Computed values

When Nb on Hf's site next to Si on Hf's site in monoclinic HfO2 (space group P21/c) (charge 0, spin 1/2, about C1 symmetry, nucleus: Hf with 7 O at 2.09 to 2.25 Å, 3.44 Å from the atom with the most spin) is calculated with r2SCAN on HSE06 geometries (remark: hardly checked against measurements for such a metal; the isotropic part lacks core polarization), the Hf-177 isotropic HFCC is 3.63 MHz and the axial part (A∥ − A_iso)/2 of the ¹⁷⁷Hf hyperfine tensor is -0.31 MHz.